Simulation summary

When the indium vacancy near the interface between Al₂O₃ and As-terminated In₀.₅Ga₀.₅As(001) (In₀.₅Ga₀.₅As side of interface 2, 2.3 Å in, lower (001) face of In₀.₅Ga₀.₅As with As termination against Al₂O₃, 4 As first neighbours) is calculated with HSE06 (remark: one site in one model; one charge is only metastable; includes a wider rearrangement of the stack; this method missed its lab check), the -2/-3 trap level above the In₀.₅Ga₀.₅As valence band edge is 1.26 eV, the (-2/-3) charge transition level below the CBM of In₀.₅Ga₀.₅As is -0.74 eV, the thermodynamic transition level ε(-2/-3) relative to the valence band maximum of amorphous Al₂O₃ is 4.84 eV and the EC − Et (-2/-3, a-Al₂O₃) is 0.60 eV.